tetragonal CaBe2Si2 in I4/mmm by r2SCAN+rVV10 => magnetic moment per atom 0.00 μB per atom
monoclinic RbAcSn2O6 in Cm by r2SCAN meta-GGA => magnetic moment per atom 0.00 μB per atom
Na3H(OH)2 in Cm by r2SCAN meta-GGA => piezoelectric d coefficient for hydrostatic loading 9.4 pC/N, largest shear component of the piezoelectric tensor dij 26.8 pC/N, max. thickness-shear k² 6.7 %
orthorhombic ZrTa2Tc2Os in Cmmm by r2SCAN meta-GGA => electrical resistivity of a square nanowire 8 nm wide at 300 K (r2SCAN) 20.0 μΩ-cm
NaMnSb in P4/nmm by r2SCAN meta-GGA => mean atomic volume 24.7 Å³ per atom
orthorhombic FeRh3 in Cmmm by r2SCAN meta-GGA => charge-current spin polarization Pj (majority spin positive) 0.0 %, ωp,min over all directions 5.17 eV, maximum directional plasma frequency ωp,max 7.24 eV, ρ0λ 6.7 10⁻¹⁶ Ω m², resistivity × electron MFP, best axis 5.0 10⁻¹⁶ Ω m², product of bulk resistivity and mean free path along the least favourable axis 8.8 10⁻¹⁶ Ω m²
MgZnSi2O6 orthopyroxene by HSE06 hybrid DFT => calculated Eg^dir 5.96 eV
cubic Li2PtSn in F-43m by r2SCAN meta-GGA => calculated density 8.68 g cm⁻³, decomposition energy (negative if stable) -58 meV atom⁻¹, E_coh 3.71 eV atom⁻¹, total DOS at the Fermi energy 0.32 per eV per atom
tetragonal Li2ZnZrO4 in I-4m2 by TASK => calculated band gap 3.33 eV
monoclinic NO2Cl (nitryl chloride) in P21 by r2SCAN meta-GGA => Cl EFG Vzz 42.83 10²¹ V/m², ηQ(Cl) 0.12, ν_NQR(³⁵Cl) 42.40 MHz, ³⁵Cl NQCC 84.60 MHz
monoclinic Li2PdCl4 in C2/m by r2SCAN meta-GGA => magnetic moment per atom 0.00 μB per atom
Mg2Pt2Sn in P-3m1 by r2SCAN, from the optical spectrum => Drude plasma frequency 6.32 eV